Calculated properties

* alpha-PbO2 (Pbcn), uniaxial strain ε = -0.5% along [100]: r2SCAN maximum first-shell bond length around oxygen 2.233 Å, mean transverse normal strain 0.232 %
* CdHg3O4 (Pm), -1% biaxial strain in the (010) plane: r²SCAN+D3(BJ) maximum first-shell bond length around oxygen 2.153 Å, out-of-plane strain ε⊥ for the (010) orientation 1.288 %